With r2SCAN shifted to the HSE06 gap, we obtain for In₂RaF₈ [C2/m, #12] a direct optical absorption onset E_onset at 1 μm⁻¹ of 6.28 eV, a theoretical absorption threshold measured from the band-gap energy of 0.40 eV, a direct optical absorption onset E_onset at 10 μm⁻¹ of 7.06 eV, a direct optical absorption coefficient α at λ = 589 nm of 0.00 per μm and a limiting efficiency of a 0.5-micrometre-thick solar cell based on the direct absorption spectrum of 0.0 %.
With r2SCAN, we obtain for WTiB₃ [Cmcm, #63] a maximum ρλ over the transport axes of 13.8 ×10⁻¹⁶ Ω m².
With r2SCAN+U, we obtain for indium manganite [P6₃cm, #185] a bulk-to-shear modulus ratio of 2.69, a longitudinal sound velocity of 6.65 km s⁻¹, a speed of sound (transverse waves) of 3.32 km s⁻¹, a Debye sound velocity v_D of 3.72 km s⁻¹, a Debye temperature (Θ_D) of 490 K and a minimum lattice thermal conductivity κ_min of 1.4 W/m·K.
Calculations on Ga₂RhV [P4/mmm, #123] with r2SCAN yield a plasma frequency ω_p of 2.88 eV, an rms Fermi velocity ⟨v_F²⟩^(1/2) of 2.48 ×10⁵ m/s, a ρ_0 × λ of 17.5 ×10⁻¹⁶ Ω m², a minimum plasma frequency of 2.82 eV, a maximum Drude plasma frequency of 2.91 eV and a ρλ product along the best axis of 16.1 ×10⁻¹⁶ Ω m².